First-principles data

With MACE-MPA-0 (machine-learned potential), we obtain for MnNi5 in P-62m (-1.5% biaxial strain in the (0001) plane) an energy relative to the unstrained structure of 5.988 meV atom⁻¹ and a mean in-plane normal stress in the tension-positive convention of -5.971 GPa.

Calculations on Mn<sub>2</sub>C in Pnnm, no. 58 (up-up-down-down antiferromagnetic order) with LDA (remark: doubtful) yield a V/N of 8.8 A^3/atom.

With r2SCAN, we obtain for InGaBi<sub>2</sub> in C2/m, no. 12 (+1.6% equibiaxial strain in (001)) a V/N of 29.0 A^3/atom.

With r2SCAN, we obtain for Zr<sub>6</sub>Ge<sub>2</sub>N in P-31m, no. 162 (+2% equibiaxial strain in (11-20)) a lattice parameter along the a axis of 6.321 Å, a unit-cell parameter c of 5.551 Å, a volumetric mass density of 6.236 g/cm3, an average nearest-neighbor distance of 2.419 Å, a distance from nitrogen to the closest atom in its first coordination shell of 2.356 Å and a longest N–X distance (X = first-shell neighbor) of 2.357 Å.

Calculations on CoPt<sub>2</sub>Ni<sub>9</sub> in P-3m1, no. 164 (+0.5% equibiaxial strain in (0001)) with r2SCAN yield an electronic DOS in a window of about ±0.4 eV centered on the Fermi energy of 0.908 states/eV per atom, a spin polarization near the Fermi level of -66.14 %, a largest local magnetic moment (spin contribution) of 2.013 μB, an energy relative to the unstrained structure of 0.785 meV atom⁻¹ and a mean in-plane normal stress in the tension-positive convention of 2.185 GPa.

Calculations on C<sub>9</sub>H<sub>7</sub>As<sub>3</sub> in P-1, no. 2 with HSE06+D3(BJ) yield a calculated band gap E<sub>g</sub> of 1.38 eV.

Calculations on C4H8N3O4As in P1 (at 1 GPa) with rVV10 (remark: doubtful) yield a CBM effective mass of 4.28 m0.

With r2SCAN, we obtain for Ba<sub>2</sub>Ag<sub>2</sub>TiSe<sub>4</sub>S in Cm, no. 8 an electronic DOS in a window of about ±0.2 eV centered on the Fermi energy of 0.088 states/eV per atom.